Calculated properties

1. Ba3Ge2N4 in C2/m: DFT (r2SCAN) net magnetic moment μ 0.0 Bohr magnetons per atom
2. tetragonal Y5GaTe4 in I4/m: r2SCAN+rVV10 G 38 GPa, E 94 GPa
3. monoclinic Zn7SnGe8O24 in Pm: r2SCANh net magnetic moment μ 0.0 Bohr magnetons per atom
4. Zr2Pb in P63/mmc: DFT (r2SCAN) cell volume per atom 23 Å³ per atom
5. orthorhombic RaAg2SnS4 in Ama2: DFT (r2SCAN) density 5.31 g/cm^3, energy relative to the most stable decomposition products 15 meV/atom, cohesive energy (E_coh) 3.66 eV atom⁻¹
6. triclinic Cs8Fe8SnSi15O48 in P1, V_O^0, O-rich: r2SCAN+U E_f 2.8 eV
7. Y2BiO2 in I4/mmm, (101) surface: DFT (r2SCAN) workfunction 3.9 eV
8. monoclinic Dy15H4O15F11 in Cm: hybrid DFT (HSE06) (remark: 4f levels left out) computed band gap 5.6 eV